First-principles data

Calculations on tetragonal Sc3RuAg2 (space group P4/mmm, #123) (uniaxially strained by -1% along [001]) with HSEsol yield a density of states within about 0.2 eV of the Fermi level of 0.494 states/eV per atom, an energy relative to the unstrained cell of 0.991 meV/atom and a uniaxial stress, positive in tension of -0.962 GPa. Calculations on trigonal SrLaAg2Ga2 (space group P-3m1, #164) (uniaxially strained by +2.4% along [11-20]) with r2SCAN yield a density of states within about 0.2 eV of the Fermi level of 0.838 states/eV per atom. Calculations on rhombohedral BaIr2Cu (space group R3m, #160) (under biaxial strain of -2.4% in the (0001) plane) with LDA yield a density of states within about 0.2 eV of the Fermi level of 1.008 states/eV per atom and a mean Fermi velocity of 2.686 10⁵ m/s. With HSE06, we obtain for cubic Sc6Ga2O (space group Fm-3m, #225) (remark: doubtful: the average over energy may be far from the value at the Fermi level itself, and can even change the other way) a density of states within about 0.2 eV of the Fermi level of 0.745 states/eV per atom. With optB86b-vdW, we obtain for orthorhombic PdSb2 (palladium diantimonide) (space group Pnnm, #58) (uniaxially strained by -1.2% along [010]) a density of states within about 0.2 eV of the Fermi level of 0.387 states/eV per atom, an energy relative to the unstrained cell of 1.320 meV/atom and a uniaxial stress, positive in tension of -1.541 GPa. Calculations on rhombohedral LaYSbTe (space group R3m, #160) with HSE06 yield a density of states within about 0.2 eV of the Fermi level of 0.357 states/eV per atom and a mean Fermi velocity of 7.328 10⁵ m/s. With r2SCAN, we obtain for cubic K2SnNbO6 (space group Fm-3m, #225) a density of states within about 0.2 eV of the Fermi level of 0.503 states/eV per atom, a shear modulus (Hill average) of 94.86 GPa, a Young's modulus (Hill average) of 238.7 GPa, an elastic constant C11 of 337.6 GPa, an elastic constant C12 of 78.06 GPa and an elastic constant C44 of 76.76 GPa. With PBEsol+SOC, we obtain for Heusler MnCo2Si (space group Fm-3m, #225) (under biaxial strain of +0.5% in the (001) plane) a density of states within about 0.2 eV of the Fermi level of 0.302 states/eV per atom, a largest spin moment on one atom of 2.950 μB and a largest orbital moment on one atom, in size of 0.027 μB. When unstrained MnCo2Si (L21, Fm-3m) is measured, the ordered moment is 3.6 μB (for Mn).